Relaxed structures from a DFT study of these cases:
- a Ga vacancy with added 3 H near the interface of Al2SiO5 on GaN(0001)
- a Ga vacancy near the interface of Al2SiO5 on GaN(0001)

They can include metastable forms and reference structures, such as a clean host or a free molecule. Learned potentials proposed many of the starting structures, and made any amorphous part.

A periodic cell (Al30Ga74H7N75O76Si15, charge +6), relaxed in HSE06:
277
Lattice="11.4785 0 0 -0.4415 11.47 0 0.5053 -0.5656 23.5528" pbc="T T T"
N 4.108 9.396 0.046
N 3.613 0.945 0.119
N 0.496 1.731 0.112
N 2.716 3.984 0.074
N 1.028 10.164 0.058
N 9.442 10.91 0.056
Ga 5.421 1.464 0.544
Ga 4.525 4.453 0.534
N 5.064 6.323 0.458
N 7.238 8.566 0.518
Ga 8.506 0.714 0.557
Ga 7.574 3.755 0.56
Ga 1.451 5.315 0.626
Ga 9.87 6.043 0.634
Ga 3.631 7.598 0.561
Ga 9.06 9.104 0.614
Ga 5.859 9.896 0.608
Ga 2.278 2.233 0.743
Ga 10.704 3.024 0.735
Ga 0.658 8.344 0.664
Ga 2.791 10.634 0.733
Ga -0.293 11.427 0.749
Ga 5.095 6.308 2.393
N 8.499 0.68 2.524
N 5.437 1.441 2.529
N 7.624 3.731 2.521
N 4.536 4.462 2.559
N 1.458 5.318 2.588
N 9.868 6.055 2.574
N 3.638 7.599 2.58
N 0.609 8.337 2.604
Ga 7.225 8.564 2.554
N 9.065 9.124 2.589
N 5.838 9.918 2.579
N 2.318 2.219 2.668
N 10.708 3.001 2.66
N 2.773 10.635 2.661
N -0.316 11.399 2.67
N 6.782 6.799 3.059
Ga 6.746 0.183 3.239
Ga 8.933 2.452 3.215
Ga 5.855 3.229 3.193
Ga 2.78 4.025 3.22
Ga 11.189 4.787 3.249
Ga 8.155 5.452 3.191
Ga 3.671 0.952 3.254
Ga 0.556 1.712 3.292
Ga 1.925 7.076 3.274
Ga 10.313 7.838 3.256
Ga 4.112 9.35 3.259
Ga 1.013 10.123 3.291
Ga 9.383 10.889 3.263
H 4.49 6.226 4.422
Ga 6.712 6.87 4.975
N 6.733 0.187 5.205
N 3.642 0.954 5.224
N 0.538 1.703 5.243
N 8.935 2.452 5.187
N 5.851 3.23 5.177
N 2.742 4.007 5.195
N 11.163 4.783 5.211
N 8.09 5.49 5.194
N 1.879 7.09 5.243
N 10.274 7.839 5.226
N 4.077 9.378 5.235
N 0.988 10.127 5.25
N 9.369 10.881 5.226
N 4.875 6.288 5.362
N 7.144 8.569 5.562
Ga 8.492 0.675 5.845
Ga 5.408 1.448 5.827
Ga 2.302 2.222 5.833
Ga 10.698 2.993 5.811
Ga 7.615 3.729 5.787
Ga 4.501 4.442 5.82
Ga 1.447 5.3 5.836
Ga 9.827 6.056 5.803
Ga 11.572 -0.082 5.865
Ga 3.602 7.647 5.905
Ga 0.548 8.356 5.885
Ga 8.922 9.092 5.852
Ga 5.838 9.881 5.86
Ga 2.747 10.648 5.87
N 6.424 6.178 7.586
N 6.618 7.252 7.71
N 8.486 0.657 7.838
N 5.369 1.482 7.804
N 2.279 2.221 7.816
N 10.702 3.006 7.793
N 7.623 3.66 7.784
N 4.443 4.379 7.775
N 1.462 5.324 7.813
N 9.869 6.07 7.79
N 11.581 -0.067 7.851
N 3.574 7.697 7.854
N 0.558 8.371 7.873
N 8.993 9.143 7.864
N 5.775 9.993 7.865
N 2.72 10.651 7.861
H 4.631 5.307 8.123
H 4.244 7.055 8.257
Ga 3.606 0.961 8.444
Ga 0.525 1.711 8.438
Ga 8.985 2.402 8.421
Ga 5.829 3.223 8.42
Ga 2.686 3.982 8.448
Ga 11.215 4.767 8.411
Ga 6.687 0.275 8.474
Ga 8.376 5.217 8.466
Ga 1.857 7.095 8.504
Ga 10.287 7.858 8.487
Ga 7.243 9.037 8.522
Ga 4.051 9.443 8.544
Ga 0.972 10.159 8.54
Ga 9.414 10.918 8.51
N 8.048 5.541 10.294
N 3.594 0.958 10.418
N 0.482 1.715 10.415
N 8.95 2.503 10.397
N 5.788 3.282 10.359
N 2.718 4.032 10.405
N 11.16 4.792 10.38
N 10.314 7.834 10.448
N 7.118 8.616 10.37
N 6.682 0.216 10.468
N 1.947 7.088 10.465
N 4.053 9.342 10.495
N 9.299 10.878 10.503
N 0.933 10.186 10.582
O 4.948 6.29 10.692
Ga 7.569 3.741 10.873
Ga 6.76 6.829 10.912
Ga 8.449 0.738 11.048
Ga 5.332 1.483 10.996
Ga 2.247 2.23 10.957
Ga 10.705 3.029 11.039
Ga 1.436 5.323 11.025
Ga 9.836 6.066 10.955
Ga 4.46 4.477 11.08
Ga 0.602 8.35 11.094
Ga 8.919 9.055 11.119
Ga 5.795 9.896 11.092
Ga 11.465 -0.018 11.156
Ga 3.64 7.621 11.243
Ga 2.743 10.658 11.157
H 8.833 8.671 12.6
O 7.427 3.788 12.724
O 2.161 2.109 12.827
O 9.675 5.631 12.774
O 6.927 6.58 12.751
O 8.232 1.109 12.902
O 5.349 1.77 12.869
O 11.094 3.232 12.941
O 4.087 4.191 12.89
O 1.223 5.562 12.91
O 1.056 8.165 12.925
O 5.799 9.554 12.903
O 3.2 10.638 12.913
O 10.976 0.508 12.99
O 3.829 7.29 13.153
Al 8.001 5.301 13.412
Al 6.973 2.231 13.458
Al 11.167 4.915 13.479
Al 0.558 1.843 13.632
Al 3.771 2.177 13.67
Al 2.154 6.789 13.912
Al 5.653 7.203 13.865
Al 9.445 0.384 14.02
O 8.139 10.275 14.113
Si 0.424 8.829 14.309
Si 6.526 9.893 14.284
O 1.038 10.334 14.3
Si 4.21 4.743 14.425
Si 2.641 10.816 14.397
O 10.329 8.632 14.452
O 5.466 5.678 14.702
O 3.266 0.921 14.795
O 6.832 8.32 14.79
O 8.387 5.004 15.043
Al 8.722 8.85 15.013
O 7.109 2.385 15.122
O 4.097 3.248 15.11
O 2.898 5.514 15.065
O 11.104 5.211 15.229
O 1.08 7.603 15.245
O 0.555 1.722 15.338
O 5.907 10.855 15.367
O 9.523 0.738 15.671
O 3.218 9.999 15.659
Si 9.652 4.826 15.952
Al 0.854 0.529 16.541
Al 3.397 2.255 16.648
Si 6.517 2.428 16.566
O 9.923 3.332 16.563
Al 11.551 6.742 16.62
O 1.822 3.409 16.722
O 8.765 9.013 16.692
O 0.22 10.301 16.688
O 5.164 1.518 16.776
Al 2.763 4.959 16.928
O 9.738 6.147 16.939
Al 6.145 -0.109 17.013
Al 9.358 1.524 17.174
Al 11.671 3.09 17.23
O 2.519 0.708 17.256
O 6.584 3.819 17.292
Al 2.872 10.543 17.281
O 1.49 6.086 17.447
O 7.448 1.3 17.512
O 3.89 6.543 17.467
O 6.792 6.752 17.484
O 3.906 3.752 17.727
O 11.228 1.345 17.821
O 11.243 7.971 17.833
Si 0.397 9.407 18.013
O 6.704 10.066 17.99
Al 8.426 6.581 18.12
O 2.074 9.098 18.069
Si 8.281 9.63 18.059
O 4.4 10.762 18.137
Si 5.355 6.805 18.171
Al 2.443 7.318 18.372
O 9.417 -0.421 18.483
Al 5.416 3.915 18.576
O 11.239 4.018 18.672
O 9.095 2.458 18.954
O 8.385 8.247 19.039
O 5.046 8.109 19.053
O 8.77 5.174 19.154
Al 5.406 9.78 19.183
Al 10.853 0.2 19.286
O 5.43 5.553 19.277
O 11.441 10.306 19.253
Si 9.794 3.959 19.355
Al 7.502 1.752 19.486
O 6.069 2.742 19.688
O 2.342 7.048 20.04
O 7.27 0.179 20.256
Al 8.297 8.03 20.838
O 10.691 1.016 20.912
O 10.19 3.721 21.005
Al 5.645 5.962 20.98
O 5.61 9.725 20.991
O 2.988 4.774 21.147
O 7.777 2.38 21.25
O 9.708 7.127 21.152
O 2.969 9.393 21.268
O 1.632 -0.275 21.383
O 1.437 2.738 21.355
O 0.612 5.927 21.428
Si 2.622 6.305 21.438
O 6.992 6.992 21.44
O 0.42 8.592 21.418
O 8.191 9.677 21.382
O 4.583 2.223 21.518
Si 6.918 10.647 21.522
Si 6.118 2.86 21.552
O 6.043 4.462 21.645
O 4.286 6.926 21.566
Al 9.47 2.166 21.656
Al 0.366 4.179 21.662
Al 0.829 1.136 21.814
Al 3.169 3.192 21.776
Si 11.136 7.231 21.808
Al 4.411 8.686 21.782
Si 1.524 9.711 21.838
H 8.834 4.819 22.472
H 9.953 10.317 22.59
H 4.068 0.417 22.652
N 7.246 -0.395 23.248
Ga 7.244 6.344 23.318
N 2.412 6.526 23.318
N 6.356 2.637 23.419
N 9.486 1.947 23.495
N 11.667 4.189 23.539
N 8.623 4.974 23.46
N 10.893 7.251 23.545

A periodic cell (Al30Ga74H7N75O76Si15, charge +5, net moment 1 μB), relaxed in HSE06:
277
Lattice="11.4785 0 0 -0.4415 11.47 0 0.5053 -0.5656 23.5528" pbc="T T T"
N 10.38 7.834 0.015
N 3.615 0.957 0.118
N 0.499 1.74 0.114
N 2.719 3.996 0.074
N 4.124 9.406 0.07
N 1.037 10.18 0.065
N 9.441 10.903 0.09
N 7.264 8.623 0.267
Ga 5.429 1.468 0.54
Ga 4.528 4.473 0.543
N 5.069 6.339 0.451
Ga 8.505 0.713 0.557
Ga 7.572 3.767 0.565
Ga 1.45 5.325 0.629
Ga 9.867 6.056 0.639
Ga 3.633 7.609 0.568
Ga 5.913 9.843 0.637
Ga 2.283 2.245 0.743
Ga 10.705 3.033 0.737
Ga 0.651 8.359 0.667
Ga 8.998 9.089 0.671
Ga 2.805 10.645 0.735
Ga -0.296 11.432 0.749
Ga 5.129 6.348 2.385
N 8.505 0.7 2.527
N 5.437 1.467 2.525
N 7.629 3.752 2.523
N 4.546 4.494 2.561
N 1.464 5.328 2.588
N 9.876 6.065 2.579
N 3.642 7.614 2.58
N 0.612 8.351 2.605
N 9.046 9.14 2.626
N 5.856 9.934 2.594
N 0.141 -0.054 2.669
N 2.327 2.238 2.667
N 10.716 3.012 2.66
N 2.779 10.653 2.661
N 6.793 6.823 3.08
Ga 7.24 8.69 3.108
Ga 6.745 0.22 3.23
Ga 8.938 2.473 3.215
Ga 5.86 3.255 3.196
Ga 2.794 4.044 3.224
Ga 8.152 5.481 3.192
Ga 3.677 0.97 3.253
Ga 0.568 1.729 3.293
Ga 11.194 4.798 3.252
Ga 1.93 7.086 3.271
Ga 10.318 7.847 3.256
Ga 4.114 9.367 3.25
Ga 1.021 10.134 3.29
Ga 9.403 10.919 3.258
H 4.493 6.219 4.41
Ga 6.698 6.818 5.04
N 6.741 0.211 5.194
N 3.65 0.961 5.22
N 0.552 1.709 5.242
N 8.947 2.462 5.181
N 5.859 3.241 5.176
N 2.755 4.013 5.199
N 11.174 4.784 5.21
N 8.104 5.487 5.206
N 1.878 7.092 5.233
N 10.279 7.838 5.223
N 7.181 8.669 5.19
N 4.088 9.384 5.224
N 0.996 10.128 5.246
N 9.386 10.898 5.218
N 4.859 6.289 5.357
Ga 8.505 0.688 5.837
Ga 5.414 1.46 5.826
Ga 2.314 2.228 5.837
Ga 10.708 2.995 5.813
Ga 7.625 3.724 5.813
Ga 4.515 4.45 5.836
Ga 1.456 5.301 5.84
Ga 9.84 6.052 5.817
Ga 8.934 9.107 5.824
Ga 5.853 9.898 5.833
Ga 11.585 -0.075 5.863
Ga 3.6 7.655 5.896
Ga 0.552 8.355 5.88
Ga 2.757 10.653 5.863
N 6.669 6.188 7.634
N 6.33 7.29 7.691
N 11.575 -0.086 7.842
N 8.505 0.65 7.817
N 5.375 1.47 7.797
N 2.294 2.217 7.82
N 10.719 2.988 7.787
N 7.646 3.617 7.794
N 4.473 4.387 7.782
N 1.462 5.309 7.814
N 9.871 6.041 7.792
N 3.537 7.697 7.832
N 8.946 9.1 7.817
N 5.801 9.985 7.818
N 2.723 10.644 7.849
N 0.546 8.357 7.864
H 4.718 5.312 8.104
H 4.245 7.064 8.174
Ga 6.711 0.257 8.438
Ga 3.617 0.947 8.439
Ga 0.533 1.695 8.429
Ga 8.997 2.398 8.416
Ga 5.852 3.209 8.411
Ga 2.709 3.987 8.446
Ga 11.201 4.753 8.407
Ga 8.26 5.295 8.408
Ga 1.849 7.08 8.5
Ga 10.267 7.832 8.454
Ga 7.192 8.899 8.498
Ga 4.069 9.429 8.499
Ga 0.971 10.142 8.522
Ga 9.392 10.88 8.478
N 8.051 5.521 10.303
N 6.698 0.212 10.422
N 3.604 0.923 10.42
N 0.492 1.694 10.405
N 8.966 2.478 10.394
N 5.797 3.263 10.357
N 2.732 4.013 10.402
N 11.174 4.772 10.377
N 10.301 7.811 10.416
N 7.124 8.59 10.382
N 1.955 7.069 10.464
N 4.082 9.317 10.45
N 9.304 10.856 10.472
N 0.932 10.158 10.554
O 4.953 6.268 10.72
Ga 2.26 2.209 10.938
Ga 7.587 3.723 10.851
Ga 9.834 6.037 10.927
Ga 6.766 6.801 10.928
Ga 8.458 0.716 11.029
Ga 5.348 1.463 10.973
Ga 10.714 3.01 11.029
Ga 1.446 5.3 11.021
Ga 11.468 -0.042 11.129
Ga 4.472 4.453 11.088
Ga 0.588 8.323 11.059
Ga 8.921 9.039 11.099
Ga 5.816 9.898 11.052
Ga 2.751 10.607 11.121
Ga 3.654 7.611 11.233
H 8.887 8.719 12.598
O 7.447 3.748 12.712
O 2.165 2.084 12.801
O 9.691 5.611 12.763
O 6.914 6.527 12.784
O 8.235 1.069 12.894
O 5.347 1.727 12.856
O 11.091 3.209 12.933
O 4.096 4.162 12.897
O 1.249 5.499 12.914
O 0.963 8.065 12.89
O 5.823 9.771 12.866
O 3.114 10.332 12.872
O 10.979 0.483 12.973
O 3.84 7.252 13.169
Al 6.974 2.196 13.439
Al 8.03 5.258 13.397
Al 11.174 4.89 13.48
Al 0.566 1.821 13.602
Al 3.757 2.063 13.669
Al 2.159 6.739 13.906
Al 5.634 7.096 13.915
Al 9.457 0.368 14.017
O 8.147 10.262 14.167
Si 0.361 8.728 14.273
Si 6.511 9.927 14.275
O 0.961 10.225 14.28
Si 2.587 10.647 14.345
Si 4.174 4.662 14.439
O 10.281 8.497 14.522
O 3.266 0.736 14.666
O 6.765 8.323 14.741
O 5.435 5.585 14.761
O 8.397 4.984 15.04
Al 8.673 8.812 15.039
O 7.085 2.379 15.104
O 4.006 3.156 15.106
O 2.881 5.466 15.083
O 11.096 5.217 15.232
O 1.085 7.553 15.219
O 0.623 1.74 15.298
O 5.901 10.852 15.398
O 3.158 9.884 15.648
O 9.555 0.785 15.654
Si 9.652 4.832 15.969
Al 0.913 0.616 16.545
Si 6.543 2.44 16.565
O 9.946 3.358 16.62
Al 11.538 6.761 16.603
Al 3.423 2.329 16.744
O 8.709 9.03 16.71
O 0.329 10.392 16.732
O 5.176 1.555 16.804
O 1.81 3.436 16.84
Al 2.752 5.007 16.95
Al 6.136 -0.092 17.031
O 9.724 6.154 16.957
O 2.582 0.767 17.235
Al 9.378 1.499 17.191
Al 2.844 10.539 17.237
O 6.627 3.837 17.28
Al 11.659 3.153 17.351
O 7.465 1.316 17.508
O 1.472 6.126 17.467
O 3.877 6.571 17.465
O 6.786 6.792 17.497
O 3.948 3.822 17.715
O 11.258 1.381 17.844
O 11.213 8.031 17.76
Si 0.399 9.439 18.021
O 6.691 10.102 18.033
O 2.066 9.117 18.111
Si 8.264 9.656 18.088
O 4.371 10.766 18.113
Al 8.421 6.62 18.155
Si 5.343 6.844 18.175
O 9.412 -0.363 18.446
Al 2.448 7.35 18.392
Al 5.464 3.96 18.565
O 11.226 4.074 18.773
O 9.095 2.474 18.983
O 4.999 8.146 19.041
O 8.388 8.283 19.07
O 8.735 5.193 19.177
Al 5.374 9.814 19.202
Al 10.846 0.215 19.302
O 5.42 5.586 19.27
O 11.386 10.29 19.274
Si 9.758 3.986 19.406
Al 7.494 1.768 19.492
O 6.071 2.771 19.678
O 2.33 7.06 20.053
O 7.189 0.209 20.258
O 10.688 1.035 20.919
Al 8.286 8.077 20.907
O 10.158 3.741 21.05
Al 5.633 5.973 20.979
O 5.617 9.721 21.004
O 9.711 7.164 21.149
O 2.97 4.787 21.15
O 7.767 2.386 21.257
O 2.983 9.413 21.287
O 8.215 9.773 21.313
O 1.629 -0.266 21.375
O 1.43 2.749 21.355
O 0.598 5.944 21.445
O 6.983 6.985 21.372
O 0.435 8.6 21.435
O 4.574 2.227 21.507
Si 2.613 6.32 21.452
Si 6.906 10.676 21.528
Si 6.107 2.868 21.56
O 6.01 4.466 21.64
O 4.277 6.938 21.57
Al 9.459 2.173 21.675
Al 0.358 4.195 21.667
Al 0.829 1.145 21.82
Al 3.167 3.206 21.779
Si 11.126 7.252 21.831
Al 4.423 8.694 21.81
Si 1.533 9.724 21.849
H 8.838 4.823 22.477
H 9.937 10.282 22.625
H 4.07 0.428 22.653
N 7.246 -0.382 23.256
Ga 7.255 6.366 23.316
N 2.41 6.539 23.325
N 6.35 2.649 23.421
N 9.484 1.954 23.506
N 11.668 4.198 23.545
N 8.622 4.978 23.464

A periodic cell (Al30Ga74H7N75O76Si15, charge +4, net moment 2 μB), relaxed in HSE06:
277
Lattice="11.4785 0 0 -0.4415 11.47 0 0.5053 -0.5656 23.5528" pbc="T T T"
N 10.375 7.835 0.042
N 3.63 0.927 0.119
N 0.516 1.703 0.117
N 2.753 3.97 0.077
N 4.146 9.365 0.059
N 1.05 10.153 0.078
N 9.45 10.886 0.096
Ga 8.523 0.713 0.538
Ga 5.44 1.447 0.546
Ga 7.597 3.745 0.541
Ga 4.561 4.457 0.538
N 5.1 6.33 0.48
Ga 1.479 5.304 0.635
Ga 9.903 6.025 0.609
Ga 3.639 7.58 0.588
Ga 5.947 9.807 0.612
Ga 2.298 2.216 0.747
Ga 10.737 3.026 0.708
Ga 0.649 8.341 0.695
Ga 8.979 9.074 0.683
Ga 2.826 10.612 0.732
Ga -0.287 11.406 0.763
Ga 5.156 6.328 2.421
N 8.514 0.686 2.513
N 5.447 1.442 2.526
N 7.639 3.736 2.498
N 10.729 2.998 2.639
N 4.561 4.47 2.555
N 1.48 5.311 2.591
N 9.888 6.045 2.551
N 3.649 7.591 2.59
N 0.61 8.338 2.626
N 9.007 9.111 2.626
N 5.886 9.886 2.571
N 2.336 2.217 2.67
N 2.793 10.631 2.66
N -0.3 11.392 2.681
Ga 6.758 0.19 3.218
Ga 8.949 2.462 3.201
Ga 5.877 3.237 3.191
Ga 2.81 4.026 3.226
Ga 11.202 4.783 3.244
Ga 8.153 5.476 3.191
N 6.792 6.803 3.156
Ga 7.229 8.652 3.236
Ga 3.687 0.95 3.259
Ga 0.571 1.713 3.292
Ga 1.935 7.071 3.283
Ga 10.308 7.827 3.252
Ga 4.13 9.345 3.252
Ga 1.031 10.119 3.303
Ga 9.397 10.895 3.261
H 4.535 6.272 4.416
N 6.743 0.191 5.188
N 3.657 0.953 5.226
N 0.559 1.698 5.241
N 8.961 2.431 5.168
N 5.867 3.23 5.169
N 2.767 4.002 5.198
N 11.2 4.766 5.198
N 8.174 5.425 5.153
N 1.878 7.088 5.241
N 10.276 7.832 5.219
N 7.182 8.658 5.236
N 4.092 9.381 5.225
N 9.388 10.88 5.225
Ga 6.753 6.76 5.268
N 1.003 10.126 5.255
N 4.856 6.293 5.378
Ga 8.504 0.671 5.845
Ga 5.424 1.451 5.83
Ga 2.319 2.225 5.839
Ga 10.714 2.986 5.81
Ga 7.644 3.702 5.794
Ga 4.525 4.455 5.831
Ga 1.469 5.293 5.842
Ga 9.867 6.034 5.812
Ga 11.585 -0.082 5.871
Ga 3.598 7.654 5.915
Ga 0.548 8.351 5.884
Ga 8.933 9.095 5.863
Ga 5.85 9.888 5.862
Ga 2.762 10.648 5.877
N 6.846 6.414 7.392
N 8.488 0.657 7.833
N 5.382 1.464 7.807
N 2.293 2.236 7.822
N 10.715 2.988 7.784
N 7.639 3.632 7.769
N 4.494 4.415 7.779
N 1.463 5.315 7.815
N 9.897 6.041 7.778
N 3.532 7.718 7.846
N 8.914 9.094 7.844
N 5.785 9.97 7.837
N 11.563 -0.081 7.853
N 0.542 8.373 7.866
N 2.716 10.662 7.866
H 4.778 5.342 8.08
H 4.309 7.142 8.168
N 6.255 7.121 8.245
Ga 8.195 5.375 8.294
Ga 3.614 0.968 8.444
Ga 0.529 1.705 8.433
Ga 8.984 2.421 8.413
Ga 5.858 3.22 8.397
Ga 2.724 4.012 8.443
Ga 11.194 4.758 8.404
Ga 6.703 0.235 8.472
Ga 1.846 7.09 8.497
Ga 10.259 7.834 8.451
Ga 7.141 8.828 8.531
Ga 4.054 9.441 8.531
Ga 0.965 10.153 8.535
Ga 9.371 10.875 8.49
N 8.038 5.547 10.225
N 5.79 3.28 10.347
N 3.59 0.968 10.42
N 0.482 1.72 10.417
N 8.946 2.5 10.393
N 2.715 4.038 10.405
N 11.157 4.786 10.377
N 10.295 7.832 10.414
N 6.67 0.197 10.489
N 1.916 7.097 10.462
N 7.14 8.671 10.454
N 4.053 9.349 10.504
N 9.304 10.892 10.479
N 0.931 10.189 10.583
Ga 7.579 3.775 10.822
O 4.912 6.284 10.772
Ga 6.737 6.835 10.797
Ga 9.798 6.055 10.889
Ga 8.446 0.738 11.027
Ga 5.337 1.49 10.984
Ga 2.242 2.24 10.954
Ga 10.694 3.032 11.029
Ga 1.421 5.328 11.016
Ga 11.457 -0.013 11.139
Ga 4.463 4.476 11.066
Ga 0.564 8.351 11.085
Ga 8.929 9.072 11.127
Ga 5.795 9.874 11.141
Ga 3.61 7.619 11.225
Ga 2.741 10.666 11.152
H 9.054 8.818 12.627
O 7.426 3.814 12.694
O 9.66 5.654 12.738
O 6.946 6.637 12.685
O 2.144 2.128 12.836
O 8.225 1.105 12.895
O 5.352 1.784 12.864
O 11.076 3.248 12.949
O 4.072 4.167 12.885
O 1.199 5.584 12.907
O 1 8.202 12.932
O 3.201 10.718 12.919
O 10.965 0.515 12.999
O 5.753 9.395 12.994
O 3.77 7.321 13.133
Al 6.983 2.26 13.43
Al 7.978 5.351 13.369
Al 11.134 4.944 13.461
Al 0.534 1.862 13.633
Al 3.78 2.251 13.646
Al 5.665 7.298 13.76
Al 2.137 6.811 13.897
Al 9.424 0.373 14.016
O 8.117 10.261 14.136
Si 0.415 8.862 14.335
Si 6.525 9.841 14.346
O 1.039 10.376 14.314
Si 4.231 4.787 14.398
Si 2.638 10.88 14.401
O 5.468 5.757 14.61
O 10.327 8.662 14.55
O 3.259 1 14.811
O 6.883 8.288 14.855
O 8.361 5.045 15.007
O 2.905 5.527 15.038
O 7.108 2.361 15.104
O 4.163 3.295 15.108
Al 8.717 8.863 15.108
O 11.07 5.233 15.226
O 1.086 7.622 15.247
O 0.499 1.734 15.359
O 5.902 10.807 15.421
O 9.514 0.704 15.675
O 3.218 10.052 15.652
Si 9.602 4.847 15.945
Al 0.81 0.485 16.53
Si 6.5 2.411 16.541
O 9.869 3.323 16.494
Al 3.378 2.226 16.576
O 1.83 3.402 16.602
Al 11.534 6.722 16.606
O 0.192 10.254 16.67
O 5.154 1.493 16.769
O 8.749 9.04 16.787
Al 2.758 4.937 16.879
O 9.703 6.156 16.947
Al 6.139 -0.122 17.061
Al 11.66 3.044 17.055
O 2.479 0.688 17.232
Al 9.343 1.507 17.175
O 6.542 3.808 17.259
Al 2.854 10.541 17.285
O 1.495 6.072 17.408
O 3.899 6.531 17.43
O 7.437 1.306 17.514
O 6.812 6.741 17.575
O 3.858 3.712 17.724
O 11.206 1.318 17.79
O 11.246 7.936 17.847
Si 0.382 9.382 18.009
O 2.064 9.083 18.053
O 6.68 10.071 18.074
Al 8.456 6.612 18.229
Si 5.343 6.788 18.182
Si 8.26 9.622 18.174
O 4.37 10.748 18.159
Al 2.446 7.296 18.341
O 9.375 -0.394 18.538
Al 5.378 3.886 18.545
O 11.274 3.986 18.523
O 9.125 2.455 18.938
O 4.98 8.085 19.064
O 8.846 5.156 19.174
O 8.372 8.259 19.152
Al 5.358 9.753 19.216
O 11.434 10.309 19.229
Al 10.842 0.203 19.289
Si 9.885 3.947 19.316
O 5.347 5.511 19.264
Al 7.521 1.795 19.495
O 6.076 2.77 19.685
O 2.326 6.989 20
O 7.131 0.282 20.32
O 10.706 0.998 20.915
O 10.354 3.713 20.94
Al 5.582 5.926 20.956
O 5.61 9.699 21.012
Al 8.223 8.096 21.079
O 7.826 2.491 21.229
O 9.659 7.164 21.201
O 1.491 2.611 21.334
O 2.591 4.712 21.264
O 6.927 6.917 21.341
O 2.967 9.291 21.295
O 8.204 9.836 21.267
O 1.688 -0.309 21.374
O 0.382 8.627 21.444
O 4.579 2.16 21.49
Si 6.105 2.837 21.545
O 0.582 6.022 21.461
Si 2.492 6.33 21.463
Si 6.885 10.702 21.533
Al 9.532 2.222 21.635
Al 0.593 4.201 21.605
O 4.206 6.84 21.567
O 5.822 4.418 21.669
Al 0.84 1.071 21.82
Al 3.176 3.135 21.789
Al 4.432 8.612 21.802
Si 11.077 7.283 21.86
Si 1.539 9.684 21.865
H 8.862 4.822 22.44
H 9.952 10.258 22.631
H 4.085 0.406 22.653
N 7.248 -0.395 23.268
Ga 7.261 6.34 23.299
N 6.372 2.62 23.4
N 8.643 4.96 23.43
N 2.402 6.538 23.355
N 9.515 1.951 23.47
N 11.723 4.182 23.496
N 7.813 8.101 23.534
